Computed values

orthorhombic La2TiO5(001)/monoclinic Cu2SiSe3(010) interface | r2SCAN+rVV10 | interfacial work of separation 1.51 J/m2 | shortest interfacial contact distance 1.62 Å | interface dipole (ID) -2.30 eV
B20 PdGa(110)/X1-La2SiO5(100) interface | r2SCAN+rVV10 (remark: this method failed a lab check: work of separation) | interfacial work of separation 0.92 J/m2
tetragonal Nb3Si(100)/orthorhombic thallium fluoride (100) interface | r2SCAN+rVV10 (remark: this method failed a lab check: work of separation) | interfacial work of separation 1.31 J/m2
P4/mbm Mo3B2(201) on F-43m TiNiSn(110) | r2SCAN+rVV10 (remark: this method failed a lab check: work of separation) | interfacial work of separation 3.99 J/m2